Computed values

formula, space group, system, functional, remark, result
MnPtNi2N, P4/mmm, "Cu substituting for Mn, 1 in 8", PBEsol, doubtful: it relaxed to a cell whose proportions differ from the given one's by over 8%, average DOS within approximately ±0.4 eV of the Fermi level 0.997 states/eV per atom; spin polarisation in the vicinity of the Fermi level -1.44 %; total spin moment ms of the cell 3.973 Bohr magnetons; max. atomic spin moment ms 2.712 Bohr magnetons
Ge5Te6, "C2/m, #12", "neutral hydrogen interstitial, 33-atom cell, Ge-rich growth conditions", r2SCAN+rVV10, doubtful: it includes the strain energy of another functional's geometry, energy of formation 0.37 eV
ScZrSnC, "P-3m1, #164", "lutetium-for-scandium substitution, substituted fraction x = 1/8", r2SCAN+SOC, doubtful: it includes the strain energy of another functional's geometry, energy of substitution 0.20 eV
WMo2Al8(100) slab, "C2/m, #12", thickness t = 4.5 Å, BLYP, -, computed E_gap 0.00 eV
YAuO2(10-10) slab, "P63/mmc, #194", thickness t = 12.2 Å, PBEsol, -, surface energy σ 0.73 J/m²
BaZnAlSi2, "I-4m2, #119", "neutral aluminum vacancy, 25-site supercell, all Δμ = 0 relative to the elemental phases", r2SCAN+SOC, -, energy of formation -0.34 eV
KAl2NbO6, "C2/c, #15", -, MACE-MPA-0+D3(BJ) (machine-learned potential), -, average volume per atom 14.6 Å³ per atom
Cu4As(110) slab, "I4/m, #87", thickness t = 12.3 Å, PBEsol+D3(BJ), -, average DOS within approximately ±0.2 eV of the Fermi level 0.250 states/eV per atom
MoRu6, -, "thin film exposing the (001) face, ~12 Å thick ({210} of the parent cubic lattice), outermost Ru replaced by Fe", N12, -, net spin moment 0.29 μB/atom
Ag2TlAsS4, "I222, #23", -, HSE06, doubtful, enthalpy of formation -0.24 eV per atom
Li4Ca2MgSi2N6, "C2/m, #12", "indium-for-silicon substitution, substituted fraction x = 1/4", LDA, doubtful: it includes the strain energy of another functional's geometry, energy of substitution 6.26 eV
CsFeMo2O8, P-3m1, -, LDA, not the ground state, max. atomic spin moment ms 4.093 Bohr magnetons